Simulation summary

ZrAuGa$_{2}$ (space group #123); r²SCAN; heat of formation -0.6 eV per atom
Ba3ScSb3 (space group P21/c); r²SCAN+rVV10; heat of formation -1.3 eV per atom
Ba$_{6}$RhAgAu$_{2}$ (space group #146); r²SCAN; heat of formation -0.4 eV per atom
Nb$_{2}$AuGa$_{3}$ (space group #194); r²SCAN; heat of formation -0.3 eV per atom
ZrNb$_{2}$Co (space group #11); r²SCAN; heat of formation 0.0 eV per atom
VNi$_{4}$Cu$_{3}$ (space group #139); r²SCAN; heat of formation 0.0 eV per atom
SrPdGe$_{2}$ (space group #63); r²SCAN; heat of formation -0.7 eV per atom
Ca$_{3}$Au$_{3}$In (space group #62); r²SCAN; heat of formation -0.8 eV per atom
ZnNi5Se8 (space group F-43m); r²SCAN; heat of formation -0.4 eV per atom
Co$_{2}$Ni$_{4}$Pd$_{3}$ (space group #12); r²SCAN; heat of formation 0.0 eV per atom
Cr$_{4}$GaGeC$_{2}$ (space group #187); r²SCAN; heat of formation -0.1 eV per atom
In4Br7 (space group C2/c); r²SCAN+rVV10; heat of formation -0.9 eV per atom
Sr$_{2}$IrGa$_{2}$ (space group #12); r²SCAN; heat of formation -0.5 eV per atom
RaSr$_{2}$Se$_{3}$ (space group #164); r²SCAN+rVV10; heat of formation -2.3 eV per atom
LaTaN$_{3}$ (space group #12); r²SCAN; heat of formation -1.3 eV per atom
Mg$_{6}$RhPt$_{5}$ (space group #65); r²SCAN; heat of formation -0.8 eV per atom